{"compound": "C8H14N2O9Sr(100)", "space_group": "C2/c, #15", "system": "terminated by a half-occupied layer of SrO, with H beneath, from the bulk band edges", "method": "DFT-HSE06", "E_vac − E_CBM [eV]": -0.15}
{"compound": "KNb3O8", "space_group": "Cmcm", "system": "interstitial H, in the growth that favours it most", "method": "r²SCAN with HSE06 band edges", "remark": "further charges may be stable", "energy of formation for net charge +1 with the electron chemical potential at the VBM [eV]": -2.71, "energy of formation for net charge -1 with the electron chemical potential at the VBM [eV]": 5.82}
{"compound": "rocksalt lanthanum phosphide", "space_group": "Fm-3m, #225", "system": "vanadium substitutional on lanthanum", "method": "r²SCAN+rVV10 with HSE06 band edges", "remark": "further charges may be stable", "number of unpaired spins in charge state +2": 0.00, "number of unpaired spins in charge state +1": 1}
{"compound": "4H-silicon carbide", "space_group": "P6_3mc, #186", "system": "interstitial phosphorus atom (P_i)", "method": "r²SCAN with HSE06 band edges", "remark": "further charges may be stable", "luminescence band width at room temperature for capture of a hole by the defect with charge -1 [eV]": 0.50}
{"compound": "frankdicksonite (barium fluoride)", "system": "sodium substitutional on barium (NaBa)", "method": "r²SCAN with HSE06 band edges", "remark": "further charges may be stable", "emission linewidth at room temperature for electron capture by the 0 charge state [eV]": 1.00}
{"compound": "Mg3ZnO4 (magnesium zinc oxide)", "space_group": "Pmmm, #47", "system": "oxygen interstitial (O_i)", "method": "r²SCAN with HSE06 band edges", "number of unpaired spins in charge state 0": 0.00, "number of unpaired spins in charge state -1": 1, "number of unpaired spins in charge state -2": 0.00}
{"compound": "HfZrO4", "space_group": "Pc", "system": "Sr on Hf's site next to W on Hf's site, an ordered alloy", "method": "DFT-r2SCAN", "complex binding energy for (Sr_Hf–W_Hf)[0] formed from Sr_Hf[-2] + W_Hf[+2] (positive if bound) [eV]": 0.86, "complex binding energy for (Sr_Hf–W_Hf)[-1] formed from Sr_Hf[-2] + W_Hf[+1] (positive if bound) [eV]": 0.51, "complex binding energy for (Sr_Hf–W_Hf)[-2] formed from Sr_Hf[-2] + W_Hf[0] (positive if bound) [eV]": 0.05, "complex binding energy for (Sr_Hf–W_Hf)[-3] formed from Sr_Hf[-2] + W_Hf[-1] (positive if bound) [eV]": -0.12}
{"compound": "BaCdSb2", "space_group": "I4/mmm", "system": "(101) surface, ending in half a plane of Sb over Sb and Cd", "method": "r²SCAN+rVV10", "direction-averaged surface stress (tensile positive) [N/m]": 0.2}
{"compound": "Mg3CdSe4", "space_group": "P-43m", "system": "(210) surface, ending in half a plane of MgCd over 2 Se, from the bulk band edges", "method": "r²SCAN+rVV10", "E_vac − E_VBM [eV]": 6.52}
{"compound": "Ti2FeNiSb2 (titanium iron nickel antimonide)", "space_group": "R3m, #160", "system": "(10-11) surface, Ni-terminated, with Sb beneath", "method": "DFT-r2SCAN", "work function [eV]": 4.12}
{"compound": "delta′-strontium metasilicate", "space_group": "P2_1/c, #14", "system": "aluminum substitutional on silicon (AlSi), site 4e at 0.16 0.09 0.41", "method": "r²SCAN with HSE06 band edges", "(+1/0) defect level above the top of the valence band [eV]": 1.01, "(+1/0) defect level below the bottom of the conduction band [eV]": 5.50, "(0/-1) defect level above the top of the valence band [eV]": 1.26, "(0/-1) defect level below the bottom of the conduction band [eV]": 5.25}
{"compound": "thallium bismuth telluride", "space_group": "R-3m, #166", "system": "bismuth-on-thallium antisite (BiTl), in the growth that favours it most", "method": "r²SCAN+rVV10 with HSE06 band edges", "remark": "further charges may be stable", "defect formation energy at mid-gap [eV]": 0.43}
{"compound": "HfO2", "space_group": "Pca21", "system": "Sr on Hf's site next to a vacancy of O", "method": "DFT-HSE06", "total magnetization for charge state q = 0 [Bohr magnetons]": 0, "total magnetization for charge state q = -1 [Bohr magnetons]": 1, "total magnetization for charge state q = -2 [Bohr magnetons]": 0, "total magnetization for charge state q = -4 [Bohr magnetons]": 0}
{"compound": "Bi2IrO6 (bismuth iridium oxide)", "space_group": "Pc, #7", "system": "(100) surface, terminated by a half-occupied layer of O, with O and Ir beneath", "method": "DFT-r2SCAN", "work function [eV]": 6.62}
{"compound": "zinc diarsenide", "space_group": "P4_32_12, #96", "system": "silicon substitutional on arsenic (SiAs), site 8b at 0.17 0.69 0.45", "method": "r²SCAN with HSE06 band edges", "number of unpaired spins in charge state 0": 1, "number of unpaired spins in charge state -1": 0.00}
{"compound": "MgInAlSe4 (magnesium indium aluminum selenide)", "space_group": "I-4, #82", "system": "neutral selenium vacancy (VSe), Se-rich", "method": "r²SCAN+rVV10", "unrelaxed E_form [eV]": 3.83, "change in total magnetic moment [Bohr magnetons]": 0.0}